First-principles data

Calculations on a neutral Zn monovacancy (V_{Zn}) (site 2 of 3) in Zn₆CdO₇ (C2/m, No. 12) (42-atom cell, from the pure elements) with vdW-DF-cx (remark: doubtful: it includes the strain energy of another functional's geometry) yield an E_form of 4.87 eV.